Calculated properties

Crystal, Space group, System, Theory, Remark, Result
CoAs, Pnma, "(010) surface, 3.5 Å film", r2SCAN+rVV10, -, DOS near E_F (about ±0.4 eV) 0.655 states/eV per atom; spin polarization P close to the Fermi level -16.45 %; maximum local spin moment 0.302 μ_B
ZrTiCoSi2, I-4m2, "Ta substituting for Ti, 20% Ta", PBEsol, -, DOS near E_F (about ±0.4 eV) 0.853 states/eV per atom; spin polarization P close to the Fermi level 16.74 %; net magnetic moment of the simulation cell (spin only) 5.513 μ_B; maximum local spin moment 0.746 μ_B
Cu2Cd5, P63/mmc, "neutral hydrogen interstitial defect, 28-atom cell", vdW-DF, -, DOS near E_F (about ±0.4 eV) 0.238 states/eV per atom
ZrTe2, P-3m1, -, LDA, -, DOS near E_F (about ±0.4 eV) 0.334 states/eV per atom
MnFe, Pm-3m, "zinc substituting for manganese, 25% Zn", LDA, -, DOS near E_F (about ±0.4 eV) 1.491 states/eV per atom; spin polarization P close to the Fermi level 36.17 %; net magnetic moment of the simulation cell (spin only) 9.867 μ_B; maximum local spin moment 1.452 μ_B
LaNi2Pt3, Cmmm, -, optB88-vdW, -, DOS near E_F (about ±0.4 eV) 0.950 states/eV per atom; spin polarization P close to the Fermi level -11.02 %; maximum local spin moment 0.244 μ_B; formation energy referenced to the P6/mmm phases of LaNi5 and LaPt5 -57.94 meV/atom
Pt2Si, I4/mmm, -, PBEsol, -, DOS near E_F (about ±0.4 eV) 0.275 states/eV per atom
fcc Pd, -, "gallium at a substitutional site, 1 in 27", PBE, doubtful, DOS near E_F (about ±0.4 eV) 1.422 states/eV per atom
Zr2Nb3CN4, Cm, -, vdW-DF2, -, DOS near E_F (about ±0.4 eV) 0.361 states/eV per atom
Fe2CoNiB4, Pm, "manganese substituting for iron (site 1 of 2), 1 in 8", PBE, -, DOS near E_F (about ±0.4 eV) 0.561 states/eV per atom; spin polarization P close to the Fermi level -35.39 %; net magnetic moment of the simulation cell (spin only) 6.562 μ_B; maximum local spin moment 1.309 μ_B
NbSe2, P63/mmc, "neutral Se vacancy, 24-atom cell", optB86b-vdW, doubtful, DOS near E_F (about ±0.4 eV) 0.582 states/eV per atom
SrSi2, Fddd, -, SCAN, doubtful, DOS near E_F (about ±0.4 eV) 0.273 states/eV per atom
δ′-Ti2N, -, "phosphorus substituting for nitrogen, 1 in 10", PBEsol, -, DOS near E_F (about ±0.4 eV) 0.524 states/eV per atom
NbW2MoS8, Cm, "phosphorus substituting for sulfur (site 6 of 8), 6.25% P", r2SCAN+D3(BJ), -, DOS near E_F (about ±0.4 eV) 0.315 states/eV per atom
Cu6AlSn, Pmm2, "neutral missing copper atom (site 2 of 4), 32-atom cell", PBEsol, -, DOS near E_F (about ±0.4 eV) 0.305 states/eV per atom
post-perovskite CaIrO3, -, -, PBE, -, DOS near E_F (about ±0.4 eV) 0.478 states/eV per atom; spin polarization P close to the Fermi level -15.34 %; maximum local spin moment 0.405 μ_B
Ba3HfNb2O9, P4/mmm, -, r2SCAN, -, DOS near E_F (about ±0.4 eV) 0.179 states/eV per atom
LaB6, Pm-3m, "neutral lanthanum self-interstitial, 28-atom cell", RPBE, -, DOS near E_F (about ±0.4 eV) 0.223 states/eV per atom
ordered Hf0.25Zr0.75N, Imm2, "neutral missing hafnium atom, 32-atom cell", r2SCAN+SOC, -, DOS near E_F (about ±0.4 eV) 0.263 states/eV per atom
GaAlNAs, P3m1, "neutral gallium antisite on the aluminum site (site 1 of 3), 36-atom cell", optB88-vdW, -, DOS near E_F (about ±0.4 eV) 0.165 states/eV per atom
TaMo3S8, Imm2, "antimony substituting for sulfur (site 1 of 4), 6.25% Sb", GFN1-xTB (tight binding), doubtful: this method may have relaxed the cell to another structure than the given one, DOS near E_F (about ±0.4 eV) 0.403 states/eV per atom
Si2CGe, R3m, "boron substituting for carbon, 1 in 7", PBEsol, -, DOS near E_F (about ±0.4 eV) 0.206 states/eV per atom
Mg6AuAg, P4/mmm, -, LDA, -, DOS near E_F (about ±0.4 eV) 0.343 states/eV per atom
TiSnSe4, P2/m, "phosphorus substituting for selenium (next to 1 Sn and 2 Ti), 1 in 16", LDA, -, DOS near E_F (about ±0.4 eV) 0.341 states/eV per atom